Calculated properties

1. trigonal LiHf₂Rh₃ (P-3m1, #164): GGA-PBEsol net spin moment 0.00 μ_B/atom
2. TlTe4 (I4/mmm): r2SCAN+rVV10 ρ 6.69 g/cm3, energy of cohesion 2.49 eV/atom, DOS at EF 0.422 per eV per atom
3. rhombohedral Ra₂AcTaO₆ (R-3, #148): r²SCAN E_form -3.27 eV/atom
4. monoclinic LaIn₂I₅ (P2₁/m, #11): r2SCAN+rVV10 calculated band gap Eg 0.90 eV
5. orthorhombic BaMgSi (Pnma, #62): r2SCAN+rVV10, averaged at 300 K average hole effective mass 0.36 m_e
6. hexagonal CsIn₃ (P6₃/mmc, #194): r2SCAN+rVV10 ρ 5.02 g/cm3, energy of cohesion 2.32 eV/atom, DOS at EF 0.567 per eV per atom
7. monoclinic Sn₄TeBr₆ (Cm, #8): r2SCAN+rVV10 ρ 5.21 g/cm3, energy relative to competing phases 30 meV atom⁻¹, energy of cohesion 3.00 eV/atom
8. orthorhombic NbPtSi (Pnma, #62): r²SCAN net spin moment 0.00 μ_B/atom
9. orthorhombic Ba₂ZnSe₃ (Pnma, #62): r2SCAN+rVV10 E_form -1.89 eV/atom
10. orthorhombic GeS (Pnma): r2SCAN+D4 net spin moment 0.00 μ_B/atom
11. hexagonal KNi₃Sn₅ (P6/mmm, #191): GGA-PBE volume 24.9 Å^3/atom
12. monoclinic Tl₂AgCuS₂ (P2₁/m, #11): r2SCAN, of the electrons alone, at long wavelengths RI 3.288, Δn 0.499
13. Y2Ir2In (Immm): r²SCAN ρ 10.46 g/cm3, energy relative to competing phases -23 meV atom⁻¹, DOS at EF 0.67 per eV per atom
14. orthorhombic Rb₂SnO₃ (Cmc2₁, #36): optB86b-vdW net spin moment 0.00 μ_B/atom
15. trigonal NaLi₂LaAs₂ (P-3m1, #164): r2SCAN with independent particles and G0W0's gap, at 1064 nm Δn at 1064 nm (for hν < direct Eg) 0.022, refractive index at 1064 nm (for photon energies below the direct gap) 3.19
16. RbMoO3F (Cm): at 0 K, LDA maximum rij^S 41.14 pm/V, highest clamped EO figure of merit n³r 393.7 pm/V, max. n³r^S/ε (ε parallel to the field) 23.24 pm/V
17. orthorhombic Rb₂BeSiO₄ (Cmc2₁, #36): r²SCAN largest Brillouin scattering figure of merit n⁷p²/ρv 69.9 10⁻⁹ m² s/kg, dn_avg/dP 7.75 10⁻³ per GPa, maximum stress-optic constant C 4.27 per TPa, largest longitudinal-mode acousto-optic figure of merit 3.22 10⁻¹⁵ s³/kg
18. SrCa3Br4F4 (P4mm): DD-r2SCANH with spin-orbit coupling calculated band gap Eg 7.93 eV
19. orthorhombic VReSi₄ (Cmmm, #65): r²SCAN net spin moment 0.00 μ_B/atom
20. tetragonal KAuPo (P4/nmm, #129): HSE06 calculated band gap Eg 0.00 eV
21. monoclinic Ti₇Rh₉ (C2/m, #12): r²SCAN E_form -0.81 eV/atom
22. elpasolite Cs₂LiYBr₆: r2SCAN+rVV10 E_form -2.10 eV/atom
23. orthorhombic Li₂VO₂N (Cmcm, #63): mBJ calculated TB-mBJ direct–fundamental bandgap difference ΔEg 0.18 eV
24. cubic ScCu₂Tl (Fm-3m, #225): r²SCAN net spin moment 0.00 μ_B/atom